Computed values

formula  space group  method  result
TlPbTmCl6  P-31c  r2SCAN+rVV10  nearest neighbours (Tm–Cl) 2.60 Å; nearest neighbours (Pb–Cl) 2.88 Å; nearest neighbours (Tl–Cl) 3.16 Å
ZrFeIr4Zn2  P4/mmm  DFT (r2SCAN)  nearest neighbours (Fe–Ir) 2.61 Å; nearest neighbours (Ir–Zn) 2.61 Å; nearest neighbours (Zr–Ir) 2.72 Å
La7C2Bi3  Cmmm  r2SCAN+rVV10  nearest neighbours (La–C) 2.40 Å; nearest neighbours (La–Bi) 3.48 Å
Y2MgRh3Ge4  P-4m2  DFT (r2SCAN)  nearest neighbours (Rh–Ge) 2.41 Å; nearest neighbours (Mg–Ge) 2.60 Å; nearest neighbours (Y–Ge) 3.18 Å
La2Au4Ge3Bi  P-4m2  DFT (r2SCAN)  nearest neighbours (Au–Ge) 2.47 Å; nearest neighbours (Au–Bi) 2.85 Å; nearest neighbours (La–Ge) 3.37 Å
CaRh6SiP3  P-6m2  DFT (r2SCAN)  nearest neighbours (Rh–P) 2.35 Å; nearest neighbours (Rh–Si) 2.46 Å; nearest neighbours (Ca–P) 2.94 Å
Y3PtGe3  C2/m  DFT (r2SCAN)  nearest neighbours (Pt–Ge) 2.51 Å; nearest neighbours (Ge–Ge) 2.65 Å; nearest neighbours (Y–Ge) 2.92 Å
C12H13ClN2O4  P-1  r2SCAN+rVV10  nearest neighbours (H–O) 0.97 Å; nearest neighbours (H–N) 1.03 Å; nearest neighbours (C–H) 1.08 Å; nearest neighbours (C–N) 1.32 Å; nearest neighbours (C–O) 1.34 Å; nearest neighbours (C–C) 1.37 Å